Calculated properties

compound  space group  system  functional  result
hexagonal WVS4  P-6m2  shear strain of +1.5% between the [0001] and [11-20] directions  PBE+D3(BJ)  mean nearest-neighbor separation 2.375 Å; smallest first-neighbour distance of vanadium 2.345 Å; distance from V to its farthest first-shell neighbor 2.349 Å
PdSeO4  C2/c  +2.4% shear strain between [100] and [010]  PBEsol  mean nearest-neighbor separation 1.741 Å; smallest first-neighbour distance of oxygen 1.689 Å; distance from O to its farthest first-shell neighbor 1.695 Å
cubic LiCNi3  Pm-3m  constrained to the MgCNi3 lattice  PBE  mean nearest-neighbor separation 2.068 Å; mean bond length between the Li site and its 12 nearest neighbours 2.700 Å
hexagonal ZrRu6Ge3Si3  P-6m2  constrained to the ZrCo6Ge3Si3 lattice  PBEsol  mean nearest-neighbor separation 2.374 Å; mean bond length between the Ru site and its 10 nearest neighbours 2.446 Å
InSbSeTe2  -  nanosheet, +1.5% equibiaxial in-plane strain  PBE  mean nearest-neighbor separation 2.939 Å; distance between the outermost atomic planes 6.855 Å; smallest first-neighbour distance of selenium 2.855 Å; distance from Se to its farthest first-shell neighbor 2.855 Å
trigonal GeBi2Sb2Se7  P3m1  (0001) biaxial strain, ε_∥ = +1%, ε_⊥ = 0  rVV10  mean nearest-neighbor separation 2.909 Å; smallest first-neighbour distance of antimony 2.868 Å; distance from Sb to its farthest first-shell neighbor 3.090 Å
rhombohedral ordered In0.5Al0.5SnO3  R3  (0001) biaxial strain, ε_∥ = +1%, ε_⊥ = 0  PBEsol  mean nearest-neighbor separation 2.022 Å; smallest first-neighbour distance of tin 2.077 Å; distance from Sn to its farthest first-shell neighbor 2.267 Å
rhombohedral ordered Mg0.4Zn0.6O  R3m  (0001) biaxial strain, ε_∥ = +2.4%, ε_⊥ = 0  PBEsol  mean nearest-neighbor separation 1.997 Å; smallest first-neighbour distance of oxygen 1.991 Å; distance from O to its farthest first-shell neighbor 2.013 Å
orthorhombic ordered Ta1.5Nb1.5Al2  Amm2  constrained to the Ta3Nb3Ga4 lattice  r2SCAN  mean nearest-neighbor separation 2.572 Å; mean bond length between the Al site and its 9 nearest neighbours 2.670 Å
tetragonal MnCoPt  I4mm  constrained to the MnCoNi lattice  PBEsol  mean nearest-neighbor separation 2.330 Å; mean bond length between the Pt site and its 10 nearest neighbours 2.461 Å
monoclinic molybdenum diphosphide (MoP2)  C2/m  ε = +2% along [010], all other strain components zero  PBEsol  mean nearest-neighbor separation 2.390 Å; smallest first-neighbour distance of phosphorus 2.207 Å; distance from P to its farthest first-shell neighbor 2.747 Å
tetragonal HgAl2Te4  I-4  constrained to the HgGa2Te4 lattice  PBEsol  mean nearest-neighbor separation 2.658 Å; mean bond length between the Al site and its 4 nearest neighbours 2.634 Å
monoclinic Pb3Sn2S5  C2/m  shear strain of +2.25% between the [100] and [010] directions  r2SCAN  mean nearest-neighbor separation 2.818 Å; distance from Sn to its farthest first-shell neighbor 3.279 Å
monoclinic ordered Cd0.5Zn0.5WO4  P2  ε = +3% along [010], all other strain components zero  LDA  mean nearest-neighbor separation 1.891 Å; smallest first-neighbour distance of zinc 2.031 Å; distance from Zn to its farthest first-shell neighbor 2.353 Å
WTe2  -  sheet, -1.5% uniaxial strain along a shortest lattice vector  PBEsol  mean nearest-neighbor separation 2.706 Å; distance between the outermost atomic planes 3.645 Å; smallest first-neighbour distance of tungsten 2.706 Å; distance from W to its farthest first-shell neighbor 2.716 Å; in-plane strain perpendicular to the loading direction 0.213 %
rhombohedral InSbSe3  R3m  (0001) biaxial strain, ε_∥ = +1.5%, ε_⊥ = 0  r2SCAN+D3(BJ)  mean nearest-neighbor separation 2.773 Å; smallest first-neighbour distance of indium 2.681 Å; distance from In to its farthest first-shell neighbor 2.937 Å
orthorhombic Mn3Fe5  Cmm2  shear strain of +2.25% between the [100] and [001] directions  PBEsol  mean nearest-neighbor separation 2.379 Å; smallest first-neighbour distance of manganese 2.337 Å; distance from Mn to its farthest first-shell neighbor 2.459 Å
tetragonal SrPbSn2O6  I-42m  ε = +2% along [001], all other strain components zero  PBE  mean nearest-neighbor separation 2.210 Å; smallest first-neighbour distance of oxygen 2.087 Å; distance from O to its farthest first-shell neighbor 2.137 Å
orthorhombic ordered Ta0.5Nb0.5P  Imm2  shear strain of +1.5% between the [010] and [001] directions  PBE  mean nearest-neighbor separation 2.531 Å; smallest first-neighbour distance of tantalum 2.524 Å; distance from Ta to its farthest first-shell neighbor 2.550 Å
monoclinic W3Ag  P2/m  (010) biaxial strain, ε_∥ = +3%, ε_⊥ = 0  PBE  mean nearest-neighbor separation 2.739 Å; smallest first-neighbour distance of tungsten 2.643 Å; distance from W to its farthest first-shell neighbor 3.498 Å
orthorhombic PdNiSi2  Pmn21  (010) biaxial strain, ε_∥ = -3.6%, ε_⊥ = 0  PBEsol  mean nearest-neighbor separation 2.285 Å; smallest first-neighbour distance of nickel 2.270 Å; distance from Ni to its farthest first-shell neighbor 2.810 Å
orthorhombic Rb2PbO3  Cmc21  constrained to the Cs2PbO3 lattice  PBE  mean nearest-neighbor separation 2.427 Å; mean bond length between the Rb site and its 6 nearest neighbours 3.146 Å
trigonal CaNbAsO6  P312  constrained to the PbNbAsO6 lattice  PBE  mean nearest-neighbor separation 1.980 Å; mean bond length between the Ca site and its 6 nearest neighbours 2.562 Å
rhombohedral InAlO3  R3m  (11-20) biaxial strain, ε_∥ = -3%, ε_⊥ = 0  PBEsol  mean nearest-neighbor separation 1.891 Å; smallest first-neighbour distance of aluminum 1.832 Å; distance from Al to its farthest first-shell neighbor 1.850 Å